Relaxed structures from a DFT study of Rh on Si's site at the 90° Shockley partial in Si (Fd-3m)

They can include metastable forms and reference structures, such as a clean host or a free molecule. Learned potentials proposed many of the starting structures, and made any amorphous part.

The defect in the dipole's cell (RhSi575, charge -1), relaxed in r2SCAN:
576
Lattice="18.8433 -18.9121 -0.0004 21.0148 18.9121 -0.0003 0 0 15.3992" pbc="T T T"
Si 16.447 -13 0.042
Si 23.081 -12.993 0.043
Si 18.663 -12.209 0.036
Si 25.254 -12.158 0.036
Si 11.927 -9.86 0.028
Si 7.476 -6.659 0.049
Si 9.706 -5.79 0.044
Si 30.713 5.772 0.04
Si 32.942 6.649 0.044
Si 26.256 9.054 0
Si 28.496 9.852 0.03
Si 15.144 12.217 0
Si 21.752 12.211 0.034
Si 17.332 13.009 0.033
Si 23.968 12.998 0.045
Si 21.004 -16.154 0.097
Si 16.537 -15.361 0.081
Si 9.697 -3.373 0.066
Si 31.769 -2.861 0.112
Si 5.067 -2.749 0.105
Si 35.338 2.743 0.087
Si 8.649 2.9 0.127
Si 30.716 3.349 0.052
Si 4.338 3.567 0.099
Si 17.229 15.359 0.082
Si 23.87 15.358 0.087
Si 19.407 16.163 0.087
Si 37.897 -0.396 0.158
Si 2.48 0.401 0.186
Si 35.611 0.381 0.193
Si 4.739 -0.393 0.257
Si 31.297 -0.591 0.537
Si 9.094 0.621 0.53
Si 11.365 0.631 1.422
Si 29.046 -0.617 1.49
Si 15.75 -0.394 1.69
Si 24.65 0.406 1.733
Si 26.428 -3.592 1.818
Si 13.151 -3.474 1.822
Si 19.897 -3.541 1.832
Si 28.64 -2.904 1.802
Si 15.452 -2.74 1.818
Si 22.131 -2.737 1.827
Si 22.399 -0.386 1.776
Si 18.014 0.398 1.755
Si 18.287 2.749 1.815
Si 24.967 2.751 1.834
Si 11.778 2.914 1.782
Si 20.525 3.549 1.829
Si 27.265 3.489 1.845
Si 13.992 3.602 1.8
Si 14.053 5.942 1.839
Si 15.292 -9.843 1.927
Si 21.944 -9.847 1.917
Si 28.52 -9.796 1.867
Si 17.523 -9.058 1.916
Si 24.14 -9.04 1.908
Si 30.738 -6.789 1.866
Si 17.558 -6.694 1.876
Si 24.162 -6.696 1.87
Si 13.085 -5.856 1.877
Si 19.79 -5.901 1.869
Si 26.366 -5.928 1.85
Si 20.631 5.909 1.866
Si 27.334 5.866 1.89
Si 16.256 6.719 1.857
Si 22.865 6.698 1.877
Si 9.686 6.8 1.86
Si 16.273 9.067 1.889
Si 22.898 9.062 1.916
Si 11.905 9.81 1.868
Si 25.13 9.846 1.929
Si 18.475 9.857 1.911
Si 17.685 -16.147 2.012
Si 19.884 -15.354 2.012
Si 13.087 -13.025 1.975
Si 19.781 -12.998 1.967
Si 15.314 -12.215 1.962
Si 21.979 -12.201 1.961
Si 10.814 -9.031 1.955
Si 10.828 -6.625 1.958
Si 32.913 -5.969 1.956
Si 6.319 -5.889 1.979
Si 32.849 -3.639 2.017
Si 6.246 -3.516 2.017
Si 34.982 -2.759 2.023
Si 8.467 -2.65 2.027
Si 31.952 2.652 2.019
Si 5.439 2.768 2.034
Si 34.173 3.515 2.007
Si 7.567 3.661 2.039
Si 7.508 5.993 1.967
Si 29.596 6.62 1.954
Si 29.61 9.026 1.956
Si 18.435 12.211 1.951
Si 25.106 12.217 1.964
Si 20.634 13.005 1.962
Si 20.529 15.361 2.005
Si 22.727 16.151 2.016
Si 1.394 -0.402 2.093
Si 38.991 0.403 2.077
Si 34.608 -0.412 2.182
Si 5.81 0.422 2.203
Si 8.09 -0.311 2.388
Si 32.329 0.319 2.379
Si 12.379 -0.302 3.418
Si 28.044 0.308 3.473
Si 25.75 -0.396 3.621
Si 14.675 0.409 3.592
Si 29.647 -3.746 3.746
Si 25.424 -2.74 3.734
Si 12.027 -2.645 3.739
Si 19.08 -0.397 3.694
Si 21.333 0.41 3.705
Si 14.999 2.755 3.719
Si 17.22 3.549 3.743
Si 10.774 3.76 3.734
Si 18.637 -9.843 3.846
Si 25.225 -9.824 3.838
Si 14.168 -9.051 3.848
Si 20.852 -9.049 3.838
Si 27.422 -9.048 3.794
Si 14.198 -6.669 3.807
Si 20.884 -6.69 3.799
Si 27.425 -6.729 3.778
Si 29.644 -6.051 3.779
Si 16.452 -5.902 3.796
Si 23.098 -5.887 3.791
Si 16.551 -3.539 3.752
Si 23.202 -3.53 3.754
Si 18.812 -2.749 3.753
Si 28.396 2.655 3.755
Si 21.607 2.762 3.755
Si 23.868 3.55 3.763
Si 17.32 5.909 3.781
Si 23.97 5.912 3.802
Si 10.78 6.065 3.773
Si 12.999 6.742 3.772
Si 19.539 6.7 3.795
Si 26.224 6.68 3.817
Si 13.002 9.061 3.793
Si 19.568 9.058 3.832
Si 15.198 9.84 3.829
Si 21.784 9.85 3.845
Si 21.004 -16.153 3.944
Si 16.553 -15.352 3.933
Si 16.454 -12.992 3.893
Si 23.081 -12.992 3.892
Si 18.669 -12.204 3.887
Si 25.254 -12.158 3.886
Si 11.929 -9.854 3.88
Si 7.476 -6.659 3.9
Si 9.706 -5.79 3.895
Si 9.697 -3.372 3.916
Si 35.357 2.755 3.943
Si 30.729 3.378 3.912
Si 4.338 3.567 3.948
Si 30.716 5.792 3.893
Si 32.948 6.659 3.896
Si 26.254 9.059 3.853
Si 28.496 9.853 3.881
Si 15.169 12.172 3.872
Si 21.751 12.211 3.882
Si 17.342 13.002 3.885
Si 23.967 12.997 3.894
Si 17.243 15.354 3.935
Si 23.87 15.357 3.934
Si 19.42 16.16 3.94
Si 31.776 -2.884 3.961
Si 5.067 -2.749 3.953
Si 37.949 -0.394 4.022
Si 2.48 0.401 4.023
Si 8.648 2.898 3.977
Si 4.738 -0.393 4.098
Si 35.694 0.399 4.073
Si 31.33 -0.607 4.362
Si 9.091 0.619 4.381
Si 29.077 -0.613 5.32
Si 11.362 0.63 5.273
Si 15.748 -0.393 5.545
Si 22.424 -0.384 5.619
Si 18.011 0.4 5.614
Si 24.689 0.404 5.573
Si 11.777 2.913 5.634
Si 28.521 -9.795 5.716
Si 30.739 -6.783 5.714
Si 17.561 -6.691 5.726
Si 24.167 -6.691 5.72
Si 13.085 -5.855 5.728
Si 19.793 -5.899 5.719
Si 26.373 -5.92 5.699
Si 26.438 -3.582 5.664
Si 13.15 -3.473 5.673
Si 19.902 -3.539 5.681
Si 28.655 -2.898 5.651
Si 15.45 -2.74 5.671
Si 22.139 -2.733 5.675
Si 18.285 2.751 5.667
Si 24.977 2.751 5.68
Si 27.278 3.483 5.688
Si 13.992 3.601 5.653
Si 20.523 3.551 5.684
Si 14.052 5.941 5.695
Si 20.63 5.91 5.719
Si 27.339 5.862 5.735
Si 16.257 6.715 5.716
Si 22.864 6.7 5.732
Si 9.685 6.801 5.71
Si 11.904 9.814 5.716
Si 13.093 -13.02 5.826
Si 19.787 -12.993 5.818
Si 15.319 -12.211 5.813
Si 21.984 -12.197 5.812
Si 15.295 -9.84 5.777
Si 21.948 -9.843 5.768
Si 17.526 -9.055 5.767
Si 10.815 -9.029 5.807
Si 24.143 -9.035 5.759
Si 10.828 -6.623 5.809
Si 32.92 -5.981 5.803
Si 6.317 -5.887 5.829
Si 7.507 5.993 5.817
Si 29.6 6.622 5.811
Si 29.61 9.028 5.809
Si 16.276 9.061 5.758
Si 22.896 9.064 5.768
Si 25.129 9.848 5.782
Si 18.477 9.854 5.763
Si 18.441 12.206 5.803
Si 25.104 12.219 5.816
Si 20.639 13.001 5.814
Si 17.697 -16.143 5.864
Si 19.893 -15.349 5.863
Si 32.863 -3.654 5.865
Si 6.244 -3.514 5.867
Si 34.993 -2.763 5.869
Si 8.466 -2.649 5.877
Si 1.424 -0.4 5.945
Si 39.04 0.412 5.931
Si 31.963 2.654 5.867
Si 5.436 2.768 5.884
Si 34.183 3.521 5.858
Si 7.565 3.661 5.889
Si 20.537 15.357 5.857
Si 22.734 16.15 5.867
Si 34.64 -0.413 6.021
Si 5.8 0.42 6.053
Si 8.083 -0.31 6.238
Si 32.364 0.318 6.193
Si 12.375 -0.303 7.269
Si 28.082 0.316 7.33
Si 14.669 0.408 7.443
Si 19.098 -0.396 7.545
Si 25.782 -0.393 7.47
Si 27.423 -9.044 7.644
Si 20.889 -6.687 7.648
Si 27.43 -6.724 7.627
Si 29.647 -6.043 7.629
Si 16.453 -5.902 7.646
Si 23.103 -5.882 7.64
Si 29.663 -3.74 7.597
Si 16.555 -3.538 7.601
Si 23.21 -3.525 7.601
Si 18.818 -2.748 7.603
Si 25.432 -2.734 7.581
Si 12.025 -2.646 7.59
Si 21.362 0.406 7.558
Si 28.409 2.66 7.602
Si 14.998 2.752 7.57
Si 21.616 2.759 7.605
Si 17.22 3.545 7.596
Si 23.879 3.542 7.614
Si 10.773 3.763 7.584
Si 17.322 5.904 7.636
Si 10.78 6.069 7.624
Si 19.538 6.702 7.648
Si 12.998 6.752 7.624
Si 12.999 9.075 7.648
Si 16.459 -12.991 7.743
Si 23.082 -12.991 7.744
Si 18.672 -12.201 7.737
Si 25.255 -12.156 7.736
Si 11.93 -9.856 7.73
Si 18.64 -9.841 7.696
Si 25.227 -9.822 7.688
Si 14.169 -9.051 7.698
Si 20.855 -9.046 7.688
Si 7.474 -6.656 7.749
Si 14.199 -6.669 7.658
Si 9.705 -5.789 7.745
Si 30.723 5.78 7.745
Si 23.974 5.906 7.652
Si 26.229 6.672 7.667
Si 32.95 6.656 7.747
Si 19.569 9.06 7.686
Si 26.255 9.054 7.702
Si 15.193 9.86 7.689
Si 21.785 9.852 7.697
Si 28.494 9.857 7.73
Si 15.159 12.199 7.743
Si 21.752 12.212 7.736
Si 17.344 13 7.733
Si 23.968 12.999 7.747
Si 21.005 -16.152 7.799
Si 16.558 -15.349 7.783
Si 9.695 -3.372 7.766
Si 31.798 -2.893 7.802
Si 5.066 -2.748 7.806
Si 35.366 2.753 7.791
Si 8.647 2.9 7.827
Si 30.745 3.36 7.772
Si 4.338 3.568 7.8
Si 17.249 15.347 7.783
Si 23.87 15.359 7.789
Si 19.424 16.159 7.787
Si 37.98 -0.392 7.856
Si 2.478 0.402 7.888
Si 35.742 0.404 7.898
Si 4.737 -0.392 7.958
Si 31.406 -0.609 8.173
Si 9.088 0.621 8.23
Si 11.359 0.631 9.122
Si 29.162 -0.608 9.164
Si 15.749 -0.394 9.392
Si 24.74 0.391 9.443
Si 26.379 -5.911 9.546
Si 26.451 -3.573 9.508
Si 13.15 -3.474 9.523
Si 19.908 -3.539 9.531
Si 28.665 -2.878 9.496
Si 15.451 -2.74 9.519
Si 22.148 -2.734 9.526
Si 22.456 -0.387 9.477
Si 18.012 0.398 9.457
Si 18.288 2.748 9.516
Si 24.989 2.743 9.533
Si 11.775 2.913 9.483
Si 27.289 3.472 9.542
Si 13.99 3.601 9.502
Si 20.526 3.55 9.531
Si 14.052 5.941 9.542
Si 15.292 -9.847 9.626
Si 21.95 -9.842 9.618
Si 28.523 -9.785 9.568
Si 17.524 -9.058 9.616
Si 24.146 -9.031 9.608
Si 30.738 -6.755 9.575
Si 17.561 -6.693 9.575
Si 24.173 -6.687 9.569
Si 13.085 -5.856 9.578
Si 19.794 -5.899 9.568
Si 20.632 5.91 9.568
Si 27.343 5.854 9.586
Si 16.256 6.715 9.565
Si 22.866 6.698 9.579
Si 9.687 6.809 9.561
Si 16.275 9.062 9.605
Si 22.898 9.062 9.617
Si 11.903 9.835 9.571
Si 25.13 9.846 9.631
Si 18.476 9.858 9.615
Si 17.69 -16.146 9.719
Si 19.888 -15.351 9.716
Si 13.087 -13.042 9.674
Si 19.785 -12.995 9.669
Si 15.312 -12.221 9.662
Si 21.983 -12.197 9.663
Si 10.815 -9.029 9.656
Si 10.828 -6.624 9.658
Si 6.318 -5.888 9.68
Si 32.906 -5.919 9.673
Si 6.244 -3.515 9.718
Si 34.993 -2.768 9.707
Si 8.465 -2.649 9.728
Si 31.969 2.565 9.719
Si 5.439 2.771 9.735
Si 34.17 3.49 9.705
Si 7.567 3.665 9.74
Si 7.51 5.998 9.668
Si 29.599 6.627 9.653
Si 29.61 9.031 9.654
Si 18.437 12.211 9.657
Si 25.105 12.217 9.666
Si 20.636 13.005 9.666
Si 20.532 15.361 9.711
Si 22.729 16.153 9.721
Si 32.824 -3.575 9.777
Si 1.405 -0.399 9.808
Si 34.702 -0.416 9.825
Si 39.007 0.405 9.802
Si 5.805 0.423 9.907
Si 8.085 -0.31 10.09
Si 32.442 0.196 10.057
Si 12.376 -0.303 11.117
Si 28.232 0.282 11.238
Si 25.871 -0.413 11.332
Si 14.671 0.408 11.29
Si 16.555 -3.539 11.45
Si 18.817 -2.749 11.45
Si 25.451 -2.744 11.438
Si 12.026 -2.646 11.439
Si 19.093 -0.398 11.387
Si 21.352 0.406 11.393
Si 14.999 2.753 11.418
Si 17.221 3.545 11.443
Si 10.773 3.763 11.434
Si 18.636 -9.846 11.546
Si 25.236 -9.809 11.537
Si 14.168 -9.053 11.547
Si 20.852 -9.049 11.537
Si 27.434 -9.018 11.493
Si 14.199 -6.67 11.507
Si 20.889 -6.688 11.497
Si 27.448 -6.69 11.478
Si 29.662 -5.967 11.482
Si 16.453 -5.903 11.495
Si 23.105 -5.884 11.49
Si 29.693 -3.639 11.465
Si 23.22 -3.525 11.452
Si 28.426 2.65 11.457
Si 21.616 2.758 11.452
Si 23.88 3.542 11.459
Si 17.322 5.904 11.484
Si 23.974 5.906 11.499
Si 10.78 6.069 11.472
Si 12.998 6.75 11.471
Si 19.539 6.702 11.496
Si 26.229 6.672 11.513
Si 12.999 9.071 11.491
Si 19.569 9.06 11.535
Si 15.191 9.859 11.533
Si 21.785 9.851 11.546
Si 21.007 -16.151 11.649
Si 16.542 -15.361 11.636
Si 16.449 -13 11.594
Si 23.087 -12.986 11.593
Si 18.664 -12.207 11.588
Si 25.26 -12.146 11.586
Si 11.932 -9.857 11.578
Si 7.475 -6.659 11.599
Si 9.706 -5.79 11.595
Si 9.696 -3.372 11.616
Si 31.746 -2.548 11.638
Si 35.346 2.734 11.645
Si 30.741 3.375 11.587
Si 4.34 3.572 11.65
Si 30.723 5.789 11.581
Si 32.949 6.655 11.591
Si 26.256 9.053 11.551
Si 28.496 9.853 11.58
Si 15.154 12.197 11.579
Si 21.751 12.212 11.585
Si 17.336 13.007 11.587
Si 23.967 12.998 11.596
Si 17.235 15.356 11.633
Si 23.869 15.358 11.639
Si 19.413 16.161 11.643
Si 5.066 -2.748 11.656
Si 37.93 -0.396 11.737
Si 2.478 0.403 11.739
Si 8.648 2.9 11.677
Si 4.737 -0.392 11.807
Si 35.662 0.376 11.792
Rh 31.061 -0.348 11.886
Si 9.091 0.621 12.08
Si 11.362 0.631 12.972
Si 29.101 -0.616 13.231
Si 15.749 -0.394 13.24
Si 22.441 -0.388 13.305
Si 18.012 0.397 13.304
Si 24.717 0.392 13.251
Si 11.777 2.914 13.332
Si 28.522 -9.786 13.413
Si 30.731 -6.764 13.405
Si 17.558 -6.697 13.424
Si 24.161 -6.7 13.421
Si 13.085 -5.857 13.426
Si 19.792 -5.902 13.417
Si 26.363 -5.931 13.403
Si 26.428 -3.601 13.38
Si 13.15 -3.475 13.372
Si 19.905 -3.541 13.378
Si 28.623 -2.889 13.385
Si 15.451 -2.741 13.368
Si 22.144 -2.736 13.37
Si 18.288 2.748 13.364
Si 24.985 2.742 13.376
Si 20.526 3.549 13.378
Si 27.285 3.475 13.384
Si 13.992 3.601 13.351
Si 14.052 5.941 13.39
Si 20.632 5.909 13.416
Si 27.342 5.855 13.433
Si 16.256 6.716 13.412
Si 22.866 6.699 13.427
Si 9.686 6.808 13.408
Si 11.902 9.829 13.41
Si 13.07 -13.054 13.523
Si 19.782 -12.998 13.518
Si 15.3 -12.231 13.512
Si 21.979 -12.201 13.511
Si 15.286 -9.855 13.476
Si 21.944 -9.848 13.467
Si 17.519 -9.064 13.466
Si 10.815 -9.032 13.504
Si 24.139 -9.041 13.458
Si 10.828 -6.626 13.507
Si 6.319 -5.888 13.529
Si 32.884 -5.896 13.478
Si 32.8 -3.538 13.509
Si 31.903 2.584 13.54
Si 7.509 5.997 13.516
Si 29.601 6.617 13.501
Si 29.611 9.024 13.505
Si 16.274 9.063 13.45
Si 22.898 9.062 13.466
Si 25.131 9.846 13.479
Si 18.475 9.859 13.463
Si 18.436 12.213 13.505
Si 25.106 12.217 13.515
Si 20.635 13.004 13.515
Si 17.688 -16.148 13.566
Si 19.885 -15.353 13.564
Si 6.245 -3.515 13.567
Si 34.971 -2.759 13.565
Si 8.466 -2.649 13.577
Si 39.008 0.405 13.649
Si 5.439 2.77 13.585
Si 34.139 3.473 13.551
Si 7.567 3.664 13.589
Si 20.529 15.359 13.559
Si 22.727 16.151 13.57
Si 1.405 -0.401 13.656
Si 34.491 -0.44 13.696
Si 32.109 0.183 13.812
Si 5.806 0.422 13.756
Si 8.087 -0.31 13.939
Si 12.378 -0.303 14.967
Si 27.975 0.317 15.074
Si 14.673 0.408 15.139
Si 19.093 -0.398 15.234
Si 25.713 -0.401 15.198
Si 21.354 0.406 15.237
Si 27.422 -9.048 15.344
Si 20.881 -6.694 15.348
Si 27.425 -6.729 15.33
Si 29.645 -6.054 15.334
Si 16.452 -5.904 15.344
Si 23.095 -5.89 15.34
Si 29.649 -3.754 15.304
Si 16.555 -3.539 15.299
Si 23.195 -3.534 15.306
Si 18.817 -2.75 15.298
Si 25.412 -2.748 15.289
Si 12.027 -2.646 15.288
Si 28.377 2.653 15.32
Si 14.999 2.753 15.267
Si 21.614 2.758 15.3
Si 17.221 3.544 15.292
Si 23.877 3.543 15.304
Si 10.775 3.764 15.282
Si 17.323 5.903 15.331
Si 23.973 5.907 15.347
Si 10.78 6.07 15.32
Si 19.539 6.701 15.344
Si 12.998 6.751 15.318
Si 12.998 9.073 15.336
Si 18.634 -9.848 15.395
Si 25.225 -9.825 15.388
Si 14.165 -9.055 15.396
Si 20.848 -9.053 15.387
Si 14.198 -6.672 15.356
Si 26.228 6.673 15.362
Si 19.569 9.06 15.382
Si 15.186 9.873 15.368
Si 21.785 9.851 15.395
